| Formula | Space group | Case | Theory | Remark | Result |
|---|---|---|---|---|---|
| surface reaction Ta(CH3)2* + H* → Ta(CH3)* + CH4* on the Si-terminated TaSi2(10-12) surface | - | - | rev-vdW-DF2 | - | length of the breaking Ta-C bond in the transition state 2.38 Å; C···H distance in the TS geometry (bond making) 1.54 Å; magnitude of the TS imaginary frequency with the slab atoms held fixed 1000 1/cm; Q_ads^TS (Bader, net) 0.39 e; ZPE correction to the forward barrier 0.02 eV |
| bare Ru(0001) | - | gain peak (mostly the rock of CH3 bonded to N; the higher in wavenumber of 2 such) in the infrared difference spectrum (after less before, reacting groups only, field normal to the surface, 20 cm-1 line width) of the step Hf(NMe2)4 → Hf(NMe2)3* + NMe2*, 1.0 nm² cell | r2SCAN+rVV10 | not checked against measurements; the product may have lower forms | increase in IIR per cell, reported as one line of the same peak amplitude 17 km/mol |
| Si3N4 (trisilicon tetranitride) | P63/m, #176 | β-Si3N4 type, pure shear stress on the (10-10) plane in the [-12-10] direction | DFT (r2SCAN) | - | ΔV/V0 at shear strain γ = 1.4% 0.0 %; ΔV/V0 at shear strain γ = 3.5% 0.0 %; ΔV/V0 at shear strain γ = 7% -0.2 %; ΔV/V0 at shear strain γ = 10.5% -0.5 %; ΔV/V0 at shear strain γ = 14% -0.8 %; ΔV/V0 at shear strain γ = 17.5% -1.3 % |
| Al3Ni5 | Cmmm, #65 | point defect Al_Ni, mmm site, 2 equivalent positions per conventional cell, b axis longer than a | RPBE + dilute-defect thermodynamics with r2SCAN vibrations | not checked against measurements | log₁₀ of the thermal-equilibrium defect concentration per lattice site at 400 °C at exact stoichiometry -3.8; lg cd at thermal equilibrium, 400 °C, +0.2 at.% Al off stoichiometry, cd per lattice site -2.7; lg cd at thermal equilibrium, 400 °C, +0.2 at.% Ni off stoichiometry, cd per lattice site -4.9 |
| gaseous B(NMe3) | - | name: (trimethylamine)boron | B2GP-PLYP-D3(BJ)//ωB97X-D3(BJ) | not checked against measurements | vertical ionization energy 5.36 eV; AIE 5.16 eV |
| amorphous phase of In-Ga-Zn-O with 1:3:6 cation stoichiometry | - | O atom (bonded to 2 In, 1 Ga and 1 Zn; 3.37 Å from the defect) at an O vacancy holding two H (charge 0; as two H on metals; the missing O was bonded to 1 In, 1 Ga and 1 Zn; nearest metals Ga at 2.2 Å, Zn at 2.2 Å, In at 2.3 Å, Zn at 3.3 Å and Zn at 3.5 Å) | DFT (r2SCAN) | not checked against measurements; a learned potential made the glass; with the core hole its sign may differ | ΔEB(O 1s, initial state) with respect to the pristine-film O average 0.17 eV; initial-state ΔBE(O 1s) vs. the same atom without the defect 0.12 eV |
| gaseous C2HF5 | - | name: pentafluoroethane | ωB97M-V//ωB97X-D3(BJ) | - | cation relaxation energy (E_relaxed − E_neutral geometry) -1.39 eV |
| Si(100)-(2×1), with one H on each dimer atom versus methylated amorphous SiO2 (a model of SiOCH), with 2.8 Si-CH3 and 1.4 OH per nm² | - | initial uptake of Si2Cl6 with no inhibitor, p_precursor = 10 Pa | transition-state theory on rev-vdW-DF2//r2SCAN+rVV10 (no better than guessing on published processes) | this method missed its lab check on sticking probabilities; first steps on ideal surfaces, not a film's selectivity; one patch of a glass that a learned potential made; the limits are for a further step that takes 1 s or no time; the slab may have a lower form; this approach missed its lab check on selectivity | lower bound of the common logarithm of the H-terminated Si to SiOCH uptake-rate ratio at T = 250 °C -7.6; lower bound of the common logarithm of the H-terminated Si to SiOCH uptake-rate ratio at T = 400 °C -5.6; lower bound of the common logarithm of the H-terminated Si to SiOCH uptake-rate ratio at T = 550 °C -4.4; log10 uptake rate ratio (H-terminated Si/SiOCH, 250 °C, upper bound) -4.5; log10 uptake rate ratio (H-terminated Si/SiOCH, 400 °C, upper bound) -3.2; log10 uptake rate ratio (H-terminated Si/SiOCH, 550 °C, upper bound) -2.4 |
| aqueous cleavage of the Si-O bond of Si(OH)2(O⁻)-OSiH3 (a cluster model of SiO2 in an alkali) by H3PO4 | - | associative pathway, 3 additional explicit waters, etchant concentration 1 mol/L | ωB97M-V/C-PCM//B3LYP-D4 | this method missed its lab check | Gibbs free energy barrier at 25 °C (largest rise from the reactants or any preceding minimum) 68.6 kJ mol⁻¹; log10 of the per-bond transition state theory rate in s⁻¹ at 25 °C in 1 M etchant 0.8 |
| diamond-cubic Ge | Fd-3m | V on Ge's site, charge -1, 2 unpaired electrons, no free-carrier scattering, 1e20 defects/cm³ | r2SCAN + T-matrix and Boltzmann transport | this method missed its lab check on dopants that give free carriers; leaves out scattering by the defect's spin or reorientation | average defect scattering rate of 0.5 THz phonons from the force-constant difference alone 0.062 ns⁻¹; average defect scattering rate of 1 THz phonons from the force-constant difference alone 1.2 ns⁻¹; average defect scattering rate of 1.5 THz phonons from the force-constant difference alone 11 ns⁻¹; average defect scattering rate of 2 THz phonons from the force-constant difference alone 97 ns⁻¹; average defect scattering rate of 3 THz phonons from the force-constant difference alone 57 ns⁻¹; average defect scattering rate of 4 THz phonons from the force-constant difference alone 9.0 ns⁻¹ |
| the gas-phase protolysis WF6 + (CH3)2NNH2 → W(CH3N(CH3)NH)F5 + HF | - | - | CCSD(T)//ωB97X-D3(BJ) | the same calculation in ωB97M-V missed its lab check on transition metals' reaction enthalpies | enthalpy change from reactants to products at 298 K -29.3 kJ mol⁻¹ |
| bulk SrF2 | Fm-3m | etch reaction SrF2(s) + H2(g) → SrHF(g) + HF(g) | HSE06-D3(BJ)//r2SCAN+rVV10 | only r2SCAN+rVV10 has a lab check's verdict | ΔE_rxn per atom removed (overall reaction) 6.68 eV |